Compound & Symmetry & Functional & Result \\
\hline
Co3 Mn1 & I4/mmm & DFT-r2SCAN & free-carrier plasma energy without interband screening 6.05 eV; minimum unscreened plasma energy over polarizations 5.81 eV; lowest plasmon energy ħω_pl 7.37 eV; −ε1/ε2 at 633 nm 0.29; solar absorptance of an opaque sample 36 %; VLT (10 nm film) 24 % \\
Ca1 Co1 Pt2 Si2 & Cmmm & DFT-r2SCAN & calculated band-gap energy 0.00 eV \\